Relaxed structures from a DFT study of the reaction Al(CH3)Cl* → AlCl* + CH3* on Al-terminated Al3Ta(110) precovered with 9.3 C per nm²

They can include metastable forms and reference structures, such as a clean host or a free molecule. Learned potentials proposed many of the starting structures, and made any amorphous part.

A slab (Al66C13Ta18), relaxed in rev-vdW-DF2 with the first 48 atoms held:
97
Lattice="10.8783 0 0 -2.7196 12.8247 0 0 0 25" pbc="T T F"
Al 1.36 2.138 6
Al 4.079 2.138 6
Al 6.799 2.138 6
Al 9.518 2.138 6
Al -1.36 6.412 6
Al 1.36 6.412 6
Al 4.079 6.412 6
Al 6.799 6.412 6
Al -1.36 10.687 6
Al 1.36 10.687 6
Al 4.079 10.687 6
Al 6.799 10.687 6
Al 0 0 7.36
Ta 2.72 0 7.36
Al 5.439 0 7.36
Ta 8.159 0 7.36
Ta 0 4.275 7.36
Al 2.72 4.275 7.36
Ta 5.439 4.275 7.36
Al 8.159 4.275 7.36
Al 0 8.55 7.36
Ta 2.72 8.55 7.36
Al 5.439 8.55 7.36
Ta 8.159 8.55 7.36
Al 1.36 2.138 8.72
Al 4.079 2.138 8.72
Al 6.799 2.138 8.72
Al 9.518 2.138 8.72
Al -1.36 6.412 8.72
Al 1.36 6.412 8.72
Al 4.079 6.412 8.72
Al 6.799 6.412 8.72
Al -1.36 10.687 8.72
Al 1.36 10.687 8.72
Al 4.079 10.687 8.72
Al 6.799 10.687 8.72
Ta 0 0 10.079
Al 2.72 0 10.079
Ta 5.439 0 10.079
Al 8.159 0 10.079
Al 0 4.275 10.079
Ta 2.72 4.275 10.079
Al 5.439 4.275 10.079
Ta 8.159 4.275 10.079
Ta 0 8.55 10.079
Al 2.72 8.55 10.079
Ta 5.439 8.55 10.079
Al 8.159 8.55 10.079
Al 1.249 2.075 11.221
Al 9.462 2.062 11.281
Al 4.062 2.167 11.257
Al 6.71 2.181 11.253
Al 6.86 6.399 11.338
Al -1.259 10.677 11.424
Al 4.157 10.775 11.402
Al -1.295 6.305 11.55
Al 4.207 6.424 11.472
Al 6.886 10.778 11.538
Al 1.403 6.324 11.65
Al 1.409 10.78 11.654
Ta 2.593 0.371 12.705
Ta -0.056 3.902 12.654
Ta 8.296 8.402 12.758
Ta 2.859 8.543 12.838
Ta 7.963 0.417 12.87
Al 8.133 3.699 12.901
Ta 5.408 4.12 12.853
Al 2.571 3.525 12.973
Al 5.506 9.004 13.02
Al 0.009 0.089 13.111
Al 5.282 0.73 13.234
C 6.717 2.214 13.345
C 1.159 2.046 13.354
Al 0.145 8.64 13.407
C -1.405 7.053 13.73
C 7.067 10.042 13.677
C 1.713 10.184 13.732
Al 6.212 6.6 13.829
C 1.598 7.138 13.782
C 4.464 7.5 13.807
Al 3.63 11.025 14.03
Al 0.21 5.942 14.21
C 3.826 4.226 14.289
C 6.962 4.823 14.289
Al -1.967 10.378 14.314
C 9.378 0.469 14.38
Al 3.243 6.121 14.361
C -1.197 12.097 14.408
C 3.864 0.724 14.636
C -0.78 4.146 14.636
Al 8.669 5.523 14.73
Al 0.733 11.597 14.688
Al 10.412 2.168 14.845
Al 6.089 11.396 14.791
Al 1.897 1.048 15.249
Al 6.75 3.057 15.228
Al 4.274 2.556 15.315
